Computed values

an O vacancy with added H near the interface of SiO2 on Si0.5Ge0.5(001) strained to Si, 0.3 Å into the Si0.5Ge0.5 from interface 1 | r²SCAN (remark: one site in one model; this method missed its lab check) | Si-H bond length (charge state 0): 1.490 Å | harmonic Si-H stretch wavenumber (charge state 0): 2149 cm-1 | anharmonic Si-H stretch wavenumber (charge state 0): 2075 cm-1 | harmonic Si-D stretch wavenumber (charge state 0): 1546 cm-1 | anharmonic Si-D stretch wavenumber (charge state 0): 1508 cm-1
B_Si–H complex near the Si(001)/Si₄O₅N₂ interface, 1.1 Å into the Si from interface 1 | r²SCAN (remark: one site in one model; this method missed its lab check) | Si-H bond length (charge state 0): 1.521 Å | harmonic Si-H stretch wavenumber (charge state 0): 1903 cm-1 | anharmonic Si-H stretch wavenumber (charge state 0): 1789 cm-1 | harmonic Si-D stretch wavenumber (charge state 0): 1369 cm-1 | anharmonic Si-D stretch wavenumber (charge state 0): 1310 cm-1